First-principles data

Task: estimate the r2SCAN meta-GGA result for SnGe2Si (P-4m2).
Answer: net magnetic moment 0.00 μB/atom

Task: estimate the r2SCAN+rVV10 result for Cu5O4F (No. 1).
Answer: density 6.16 g/cm³, energy above competing phases 34 meV/atom and cohesive energy 4.18 eV/atom

Task: estimate the r2SCAN meta-GGA result for the (2-1-13) surface plane of MnCr2VTe6 (No. 148).
Answer: work function 5.10 eV

Q: What does r2SCAN meta-GGA give for BaMo2O6 (No. 2) (non-spin-polarized)?
A: The formation energy is -2.50 eV/atom.

Task: estimate the r2SCAN+rVV10 result for Ag4MnO3S (No. 1) (remark: the magnetic order is undecided).
Answer: net magnetic moment 0.03 μB/atom

Task: estimate the r2SCAN+rVV10 result for MoTcBr7 (No. 166).
Answer: density 4.41 g/cm³, energy above competing phases 227 meV/atom and cohesive energy 2.99 eV/atom

Q: What does r2SCAN+U give for LiCu2FeAl2O6 (No. 166)?
A: The largest atomic moment is 3.94 μB, the magnetisation is 0.00 T and the lead of parallel spins over the best other order is -3 meV per magnetic atom.

Task: estimate the r2SCAN meta-GGA result for Sc4Mn (No. 12).
Answer: density 3.43 g/cm³, energy above competing phases 58 meV/atom, cohesive energy 3.85 eV/atom and states at Fermi level 0.96 per eV per atom